Simulation summary

triclinic C22H26Br2N2O2 (P-1) was studied in r2SCAN+rVV10, where its VB1–VB2 splitting equals 0.19 eV.

trigonal Ba2H2Se (P-3m1) was studied in r2SCAN+rVV10, where its VB1–VB2 splitting equals 0.33 eV.

orthorhombic K2NaAlO3 (Cmme) was studied in r2SCAN meta-GGA, where its VB1–VB2 splitting equals 0.11 eV.

triclinic C13H10N2O8 (P-1) was studied in r2SCAN+rVV10, where its VB1–VB2 splitting equals 0.00 eV.

Within r2SCAN meta-GGA, orthorhombic Lu2ZrO5 (Cmcm) is found to have a VB1–VB2 splitting of 0.20 eV.

Within r2SCAN meta-GGA, RbSr2IO6 (R-3) is found to have a VB1–VB2 splitting of 0.06 eV.

monoclinic Ca2AcPaSb4 (P2/m) was studied in r2SCAN+rVV10, where its VB1–VB2 splitting equals 0.13 eV.

trigonal Na2SO3 (P-3) was studied in r2SCAN meta-GGA, where its VB1–VB2 splitting equals 0.52 eV.

orthorhombic AsOF (Pna21) was studied in r2SCAN+rVV10, where its VB1–VB2 splitting equals 0.10 eV.

Within r2SCAN+rVV10, monoclinic CsNaAgBr3 (P21/m) is found to have a VB1–VB2 splitting of 0.00 eV.

Within r2SCAN+rVV10, InGaTe3 (P21/c) is found to have a VB1–VB2 splitting of 0.00 eV.

monoclinic K2Cu2ThS4 (C2/m) was studied in r2SCAN meta-GGA, where its VB1–VB2 splitting equals 0.28 eV.

Within r2SCAN meta-GGA, monoclinic Li5InO4 (P2/m) is found to have a VB1–VB2 splitting of 0.08 eV.

Within r2SCAN meta-GGA, rhombohedral Na3VO3S (R3c) is found to have a VB1–VB2 splitting of 0.00 eV.

orthorhombic SrPbGeO4 (P212121) was studied in r2SCAN meta-GGA, where its VB1–VB2 splitting equals 0.00 eV.

monoclinic C7H7ClO2S (P21/c) was studied in r2SCAN+rVV10, where its VB1–VB2 splitting equals 0.00 eV.

Within r2SCAN+rVV10, C13H10Cl2O3S (P-1) is found to have a VB1–VB2 splitting of 0.00 eV.

Within r2SCAN+rVV10, triclinic C10H5F4MnO2 (P-1) is found to have a VB1–VB2 splitting of 0.01 eV.

hexagonal BaPtO3 (P63mc) was studied in r2SCAN meta-GGA, where its VB1–VB2 splitting equals 0.00 eV.

antifluorite K2O (Fm-3m) was studied in r2SCAN meta-GGA, where its VB1–VB2 splitting equals 0.00 eV.

Within r2SCAN meta-GGA, rhombohedral ordered Mg0.5Cd0.5O (R-3m) is found to have a VB1–VB2 splitting of 0.00 eV.

hexagonal NaSm3SiS7 (P63) was studied in r2SCAN meta-GGA, where its VB1–VB2 splitting equals 0.00 eV.

Rb3NaCe3S8 (R-3m) was studied in r2SCAN+rVV10, where its VB1–VB2 splitting equals 0.00 eV.

WO3 (Pbcm) was studied in r2SCAN meta-GGA, where its VB1–VB2 splitting equals 0.04 eV.

In12Ga4Rh2O15 (Pmn21) was studied in r2SCAN meta-GGA, where its VB1–VB2 splitting equals 0.00 eV.

Within r2SCAN meta-GGA, trigonal CaBiTaO6 (P-31c) is found to have a VB1–VB2 splitting of 0.00 eV.

monoclinic ZrAsO4 (Cm) was studied in r2SCAN meta-GGA, where its VB1–VB2 splitting equals 0.06 eV.

Within r2SCAN meta-GGA, monoclinic Li5GaS4 (P21/m) is found to have a VB1–VB2 splitting of 0.11 eV.

Within r2SCAN+rVV10, C17H13N (C2/c) is found to have a VB1–VB2 splitting of 0.00 eV.

Within r2SCAN meta-GGA, DyCuW2O8 (P-1) is found to have a VB1–VB2 splitting of 0.59 eV.

Within r2SCAN+rVV10, triclinic PaICl6 (P-1) is found to have a VB1–VB2 splitting of 0.08 eV.

Rb2LiAlCl6 (Fm-3m) was studied in r2SCAN+rVV10, where its VB1–VB2 splitting equals 0.00 eV.